Calculated properties

r2SCAN predicts that Ca diffusion by exchange with a vacancy in molybdenum (space group Im-3m, cubic) (substitutional on the Mo site, paired with V_Mo) (remark: this method missed its lab check on differences between solutes) has an activation energy of diffusion with equilibrium vacancies of 4.14 eV and an activation energy of diffusion at a fixed vacancy concentration of 1.03 eV. HSE06 predicts that V_As+N near the interface of Al2O3 and Ga-terminated GaAs(001) (1.7 Å into GaAs from interface 1 (cation-terminated top (001) face of GaAs, in contact with Al2O3)) (remark: one site in one model; one charge is only metastable; this method missed its lab check) has a transition level above valence band of GaAs (0/-1) of 1.27 eV. r²SCAN+rVV10 gives the etch step (*O)3Si(OH) + H2O(g) → (*O)2Si(OH)2 + *OH (H2O breaking the Si-O back bond) on α-quartz SiO2(10-10) with 7.6 vicinal silanols per nm² (1.31 nm² cell) a change in the cell's outward dipole (with the products adsorbed, from the surface before the step) of 0.20 e Å. DD-r²SCAN predicts that the Te-Zn pair (Te_{As}–Zn_{Ga}) in CuAu-type InGaAs2 (atomically ordered alloy, global-minimum geometry for each charge state q) (remark: not checked against measurements) has a lowest principal value of the elastic dipole (positive if it expands the crystal) (charge 0) of 4.5 eV, a middle principal value of the elastic dipole (positive if it expands the crystal) (charge 0) of 4.5 eV and a highest principal value of the elastic dipole (positive if it expands the crystal) (charge 0) of 5.8 eV. rev-vdW-DF2//r²SCAN+rVV10 predicts that the etch step (*Si)2(*SiH)Si• + Cl2(g) → (*Si)2(*SiH)SiCl + Cl(g) (the dangling bond taking Cl from Cl2) on Si(100)-(2×1), with one H on each dimer atom (1.18 nm² cell) (remark: not checked against measurements; other bonds change too; without the halogen atom's spin-orbit coupling) has a reaction energy (from the separated reactants to the separated products) of -1.45 eV and a reaction energy (from the separated reactants to the adsorbed products, before desorption) of -3.33 eV. RPBE on rescaled r²SCAN geometries gives a free-standing 1.19 nm thick (101) film of MoSi2 (space group I4/mmm) (12 atomic layers, both faces Si-terminated and cut 0.99 Å above the next Mo layer, with 7.4 O atoms/nm² adsorbed in an ordered layer on the top face, 300 K, current along [1-1-1]) (remark: not checked against measurements) a ballistic conductance per width (Fermi level shifted by -0.2 eV) of 7.12 G₀/nm, a ballistic conductance per width (Fermi level shifted by -0.1 eV) of 6.29 G₀/nm, a ballistic conductance per width (Fermi level shifted by +0.1 eV) of 4.21 G₀/nm and a ballistic conductance per width (Fermi level shifted by +0.2 eV) of 3.68 G₀/nm. ωB97M-V//ωB97X-D3(BJ) predicts that gaseous LaCl2(NHtBu) (name: (tert-butylamido)dichlorolanthanum) has a change in the cation's energy on relaxing from the neutral's geometry (the cation is rearranged) of -0.78 eV and a change in the anion's energy on relaxing from the neutral's geometry of -0.09 eV. DD-PBE0 on HSE06 geometries gives the Ba-W pair (Ba_{Hf}–W_{Hf}) in monoclinic hafnium dioxide (space group P2_1/c, monoclinic) (charge -1, spin 1/2, about C1 symmetry, nucleus: Ba with 8 O at 2.36 to 3.36 Å, part of the defect, 3.69 Å from the atom with the most spin) a quadrupole coupling eQVzz/h of ¹³⁷Ba of 112 MHz and a net spin on the atom (in its Voronoi cell) of -0.001 electrons.